First-principles data

[DFT-r2SCAN] stack of orthorhombic Hf0.5Zr0.5O2 between W(001) electrodes with 6.0 more O per nm², interface 2 (remark: one small model of the interface): areal density of W-O bonds from electrode to oxide = 20.3 per nm², mean length of W-O bonds from electrode to oxide = 2.06 Å